Q: What does DFT (PBEsol) give for a (010) slab of HfY₂SiO₇ [Cm] (film 9.2 angstroms in thickness)?
A: The specific surface energy is 1.2 J m-2.

Q: What does PET-OMat-S (machine-learned potential) give for a (100) slab of In₃Mg [I4/mmm] (film 9.2 angstroms in thickness)?
A: The specific surface energy is 0.4 J m-2.

Q: What does DFT (PBEsol) give for a (112̄0) slab of AlGaNAs [P3m1] (film 5.4 angstroms in thickness)?
A: The specific surface energy is 0.5 J m-2.

Task: estimate the DFT (PBEsol) result for a (111) slab of rubidium hexaiodoplatinate(IV) [Fm3̄m] (film 6.4 angstroms in thickness).
Answer: specific surface energy 0.1 J m-2

Task: estimate the DFT (PBEsol) result for a (110) slab of rutile tin(IV) oxide [P4₂/mnm] (film 13.5 angstroms in thickness).
Answer: specific surface energy 1.1 J m-2

Q: What does DFT (PBE) give for a (100) slab of Zn₄MgS₅ [I4̄] (film 17.1 angstroms in thickness) (remark: doubtful: it includes the strain energy of another functional's geometry)?
A: The specific surface energy is 0.9 J m-2.

Q: What does DFT (PBE) give for a (100) slab of Al₃In₂As₅ [I4̄m2] (film 8.3 angstroms in thickness) (remark: doubtful: it includes the strain energy of another functional's geometry)?
A: The specific surface energy is 0.6 J m-2.

Q: What does MACE-MPA-0+D3(BJ) (machine-learned potential) give for a (010) slab of Ca₃SrO₄ [C2/m] (film 6.9 angstroms in thickness)?
A: The specific surface energy is 1.6 J m-2.

Q: What does rigid-ion Morse (force field) give for a (112̄0) slab of ZnMgO₂ [R3m] (film 9.8 angstroms in thickness)?
A: The specific surface energy is 1.3 J m-2.

Task: estimate the DFT (PBEsol) result for a (112̄0) slab of Al₃PAs₂ [P3m1] (film 4.0 angstroms in thickness).
Answer: specific surface energy 0.7 J m-2

Task: estimate the DFT (r2SCAN) result for a (112̄0) slab of Sn₂AuNi [P3̄m1] (film 6.3 angstroms in thickness) (remark: doubtful: it includes the strain energy of another functional's geometry).
Answer: specific surface energy 1.0 J m-2

Q: What does DFT (PBE) give for a (100) slab of Ti₅WC₆ [C2/m] (film 19.2 angstroms in thickness) (remark: doubtful: it includes the strain energy of another functional's geometry)?
A: The specific surface energy is 1.6 J m-2.

Task: estimate the DFT (PBEsol) result for a (112̄0) slab of Al₃In₂As₄Sb [R3m] (film 6.3 angstroms in thickness).
Answer: specific surface energy 0.7 J m-2

Task: estimate the MACE-MPA-0 (machine-learned potential) result for a (111) slab of MgLa₃ [Pm3̄m] (film 5.8 angstroms in thickness).
Answer: specific surface energy 0.6 J m-2

Task: estimate the revPBE result for the (100) surface of FeB-type YPt [Pnma] (10.4 Å film) (remark: doubtful: it includes the strain energy of another functional's geometry).
Answer: specific surface energy 1.2 J m-2

Task: estimate the MACE-MPA-0 (machine-learned potential) result for the (010) surface of WP2 [Cmc21] (11.1 Å film).
Answer: specific surface energy 1.2 J m-2

Q: What does DFT (r2SCAN) give for the (10-10) surface of LaY [P63/mmc] (9.6 Å film) (remark: doubtful: it includes the strain energy of another functional's geometry)?
A: The specific surface energy is 0.9 J m-2.

Task: estimate the DFT (PBE) result for the (11-20) surface of InGaAlAs3 [P3m1] (10.4 Å film).
Answer: specific surface energy 0.5 J m-2

Q: What does DFT (r2SCAN) give for a (110) slab of thortveitite-type magnesium diarsenate (film 15.3 angstroms in thickness) (remark: doubtful: the cells may differ in a second way, such as a distortion that only some of them made, so their differences needn't come from the stated change)?
A: The specific surface energy is 0.6 J m-2.

Task: estimate the MACE-MPA-0 (machine-learned potential) result for the (11-20) surface of CoAg [P-6m2] (8.0 Å film).
Answer: specific surface energy 0.7 J m-2

Q: What does DFT (PBE) give for a (112̄0) slab of Fe₂SeTe [P6̄m2] (film 6.0 angstroms in thickness)?
A: The specific surface energy is 0.5 J m-2.

Task: estimate the PET-OMat-S (machine-learned potential) result for the (010) surface of Co2Ge [Pnma] (7.6 Å film).
Answer: specific surface energy 1.8 J m-2

Task: estimate the PBE+D3(BJ) result for a (110) slab of B2 MgAu (film 9.2 angstroms in thickness) (remark: doubtful: it includes the strain energy of another functional's geometry).
Answer: specific surface energy 1.4 J m-2

Q: What does DFT (LDA) give for the (110) surface of rock-salt ScP [Fm-3m] (7.4 Å film) (remark: doubtful: it includes the strain energy of another functional's geometry)?
A: The specific surface energy is 1.8 J m-2.

Q: What does PET-OMat-S (machine-learned potential) give for a (010) slab of arsenopyrite iron arsenide sulfide (film 11.2 angstroms in thickness)?
A: The specific surface energy is 1.0 J m-2.

Q: What does DFT (PBEsol) give for a (100) slab of W₂Ta₂CN₃ [Imm2] (film 4.4 angstroms in thickness)?
A: The specific surface energy is 3.4 J m-2.

Q: What does DFT (PBEsol) give for a (112̄0) slab of CoRh [P6̄m2] (film 5.2 angstroms in thickness)?
A: The specific surface energy is 2.8 J m-2.

Q: What does SevenNet-l3i5 (machine-learned potential) give for a (001) slab of scheelite-type zirconium(IV) silicate (film 5.3 angstroms in thickness)?
A: The specific surface energy is 0.9 J m-2.

Q: What does DFT (PBEsol) give for a (110) slab of Ga₃AsSb₂ [Cmc2₁] (film 4.1 angstroms in thickness)?
A: The specific surface energy is 0.5 J m-2.

Task: estimate the SevenNet-l3i5 (machine-learned potential) result for a (100) slab of HgK₂O₂ [I4/mmm] (film 7.8 angstroms in thickness).
Answer: specific surface energy 0.3 J m-2

Task: estimate the DFT (LDA) result for a (100) slab of C49-titanium disilicide (film 3.5 angstroms in thickness) (remark: doubtful: it includes the strain energy of another functional's geometry).
Answer: specific surface energy 2.5 J m-2

Task: estimate the DFT (r2SCAN) result for a (101̄0) slab of Ti₃CN₂ [P3̄m1] (film 5.2 angstroms in thickness).
Answer: specific surface energy 3.2 J m-2